{"compound": "LaMgNiSi2", "space_group": "#119", "method": "PBEsol", "volume [Å³ per atom]": 17.9}